Computed values

Task: estimate the GGA-PBEsol result for LaMgGa2Al (space group No. 119).
Answer: elastic constant C33 111.4 GPa, elastic constant C44 45.69 GPa, Drude plasma energy (mean over directions) 4.158 eV, Drude plasma energy (in the basal plane) 3.769 eV, Drude plasma energy (along c) 4.843 eV and resistivity times mean free path, ρλ (mean over directions) 15.41 10⁻¹⁶ Ω m²